{"formula": "monoclinic Bi1 Na2 S3 Sb1 Te1", "sg": "Cm", "case": "(3+3) SL", "xc": "LDA", "average volume per atom [Å^3/atom]": 24.3}
{"formula": "S1 Te1 W1", "case": "2D sheet, bilayer, parallel stacking, S over W", "xc": "PET-OMAD-S+D3(BJ) (machine-learned potential)", "binding energy per unit area between the two layers [J/m²]": 1.055}
{"formula": "Se1 Sn1 Te1", "case": "2D sheet, bilayer, parallel stacking, Te over Sn", "xc": "revPBE+D3(BJ)", "remark": "doubtful", "workfunction [eV]": 5.26}
{"formula": "tin disulfide", "case": "2D sheet", "xc": "LDA", "calculated bandgap energy [eV]": 1.47}